Task: estimate the r²SCAN+rVV10//rev-vdW-DF2 result for Ru(tmm)(CO)3 adsorbed on Ru(0001) precovered with 7.5 NH per nm² (1.59 nm² cell, tmm: trimethylenemethane) (remark: the same calculation in rev-vdW-DF2 missed its lab check on clean surfaces; an adsorbed state may be short-lived).
Answer: shift in adsorption energy vs. the clean surface (positive if weaker) 0.68 eV